When Mn<sub>4</sub>AuC<sub>2</sub>As (P-6m2) is calculated with PBEsol (remark: without LO-TO splitting), the highest-frequency Γ mode without LO–TO splitting is 635 cm-1.
We ran PBEsol on the (110) ScAgZnAl surface (F-43m) (6.8 Å film) and found that its surface energy is 1.34 J/m^2.
When Sn<sub>2</sub>BiSbSe<sub>6</sub> (R3) is calculated with r²SCAN+rVV10, the median optical transition energy is 3.139 eV and the mixing energy relative to SnBiSe<sub>3</sub> and SnSbSe<sub>3</sub> in the R-3 structure is 0.780 meV/atom.
We ran PBEsol on the (110) WIr<sub>3</sub>Co<sub>2</sub> surface (C2/m) (5.1 Å film) and found that its mean density of states in a window of roughly ±0.2 eV centred on E<sub>F</sub> is 1.379 states/eV per atom, its spin polarization near the Fermi level is -29.79 % and its maximum site-projected spin moment is 1.793 μB.
We ran SG4 on the (100) BaRhPtIn<sub>2</sub> surface (P4/nmm) (9.3 Å film) and found that its calculated energy gap is 0.00 eV.
When Ti<sub>4</sub>CrN<sub>5</sub> (R-3m) is calculated with PBEsol, the mean density of states in a window of roughly ±0.4 eV centred on E<sub>F</sub> is 0.438 states/eV per atom, the spin polarization near the Fermi level is 4.65 % and the maximum site-projected spin moment is 1.894 μB.
We ran LDA on a neutral Al vacancy in Al2Si2O7 (P21/c) (44-atom cell) and found that its total spin moment m<sub>s</sub> of the cell is 3 μB and its maximum site-projected spin moment is 0.738 μB.
When Fe at the Al position (FeAl) in rhombohedral perovskite BiAlO<sub>3</sub> (1 in 8) is calculated with LC-ωPBE, the calculated widest band gap in the vicinity of the Fermi level is 8.307 eV, the calculated electronic gap between occupied and empty levels is 8.307 eV, the total spin moment m<sub>s</sub> of the cell is 5 μB and the maximum site-projected spin moment is 4.225 μB.
When the (100) Sc<sub>2</sub>Ni<sub>2</sub>In surface (P4/mbm) (10.6 Å film) is calculated with PBEsol, the calculated energy gap is 0.00 eV.
When As substituting for P in a sheet of RhPCl2 (1 in 9) is calculated with PBEsol, the energy of substitution is 0.69 eV.
We ran LDA on BaCa<sub>2</sub>Ag<sub>3</sub>O<sub>6</sub> (C2/m) and found that its calculated energy gap is 0.00 eV.
When the (0001) surface of MnPt3 (P63/mmc) (4.5 Å film) is calculated with r²SCAN, the average nearest-neighbor distance is 2.717 Å, the slab thickness d between the centres of the outermost atoms is 2.335 Å and the smallest interatomic separation is 2.703 Å.